DFT results

* Ce3WO6Cl3 (space group #176): r2SCAN+U me* in the ab plane 24 m₀, electron effective mass along the c axis 2.5 m₀
* sodium gold chloride NaAuCl6 (space group #12): r2SCAN+rVV10 principal component of the electric field gradient at the sodium site 1.24 ×10²¹ V/m², asymmetry parameter η of the Na EFG tensor 0.89, Na quadrupolar coupling constant CQ (absolute value) 3.11 MHz, frequency of the uppermost Na NQR line 1.75 MHz
* C8H8Cl2O4S (space group #2): HSE06 calculated minimum direct band gap 4.36 eV, calculated energy gap including spin-orbit interaction 4.33 eV
* Ti6PdC4 (space group Cmcm): r2SCAN R(450 nm) 48 %, R(550 nm) 46 %, R(633 nm) 45 %, R(650 nm) 45 %
* rubidium potassium sodium arsenide RbKNaAs (space group #164): r2SCAN+rVV10 energy above the hull (EAH) 0.0 meV per atom, cohesive energy (E_coh) 1.98 eV/atom, ρ_calc 2.77 g/cm³
* strontium copper fluoride Sr2CuF6 (space group #139): r2SCAN+U Cu–F nearest-neighbor distance 1.86 Å, Sr–F nearest-neighbor distance 2.46 Å
* francium potassium vanadium oxide FrK2VO4 (space group #121): HSE06 calculated Eg 5.25 eV
* Ca-Cu-Zn compound CaCu2Zn4 (space group #139): r2SCAN Drude plasma frequency 5.61 eV, Fermi velocity vF (rms) 7.73 ×10⁵ m/s, figure of merit ρ0λ 12.7 ×10⁻¹⁶ Ω m², lowest Drude plasma frequency 5.56 eV, max. plasma freq. 5.71 eV, product of bulk resistivity and mean free path (ρ0λ) along the optimal axis 12.6 ×10⁻¹⁶ Ω m²
* RbSrCrF6 (space group Imma): HSE06 calculated Eg 4.83 eV
* lithium niobite (space group #160): r2SCAN shifted to the HSE06 gap static index of refraction (electronic only) 2.77, electronic part of the relative permittivity (εel) 7.68, refractive index n (λ = 589 nm) 3.09, long-wavelength birefringence 0.921, birefringence Δn at 589 nm 1.296, photon energy at which the direct absorption coefficient reaches 1 μm⁻¹ 2.45 eV
* rubidium calcium tin selenide Rb2CaSn2Se4 (space group #12): r2SCAN+rVV10 energy above the hull (EAH) 17 meV per atom, cohesive energy (E_coh) 3.63 eV/atom, ρ_calc 4.52 g/cm³, E_form (SOC) -1.223 eV/atom
* Tl3Bi2ScS6 (space group C2/m): HSE06 calculated minimum direct band gap 1.83 eV, calculated energy gap including spin-orbit interaction 1.04 eV, calculated smallest direct gap including spin–orbit coupling (SOC) 1.47 eV
* Sc4CoTe (space group P21/m): r2SCAN n(Te 5p) per atom summed over filled states 4.6, centroid of the occupied Te 5p PDOS (EF = 0) -4.53 eV
* Sr-Mg-Ga-Al compound SrMgGa2Al2 (space group #164): r2SCAN ⟨V_Bader⟩(Sr) 20.4 Å^3, ⟨V_Bader⟩(Mg) 6.7 Å^3, ⟨V_Bader⟩(Ga) 32.0 Å^3, ⟨V_Bader⟩(Al) 19.2 Å^3
* cubic perovskite lanthanum gallate: r2SCAN shifted to the HSE06 gap photon energy at which the direct absorption coefficient reaches 10 μm⁻¹ 5.48 eV, optical absorption coefficient for vertical transitions at a wavelength of 589 nm 0.00 per μm, η_max of an ideal 0.5 μm thick solar cell (direct transitions only) 0.0 %
* Rb5SbO4Br2 (space group #38): r2SCAN+rVV10 shifted to the HSE06 gap photon energy at which the direct absorption coefficient reaches 1 μm⁻¹ 4.34 eV, calculated absorption onset relative to the band gap 0.48 eV, photon energy at which the direct absorption coefficient reaches 10 μm⁻¹ 5.13 eV, optical absorption coefficient for vertical transitions at a wavelength of 589 nm 0.00 per μm, η_max of an ideal 0.5 μm thick solar cell (direct transitions only) 0.0 %